DFT results

At the r2SCAN+rVV10 level, Ba5AcS6 [C2/m] shows a density of states at the Fermi level of 0.22 per eV per atom.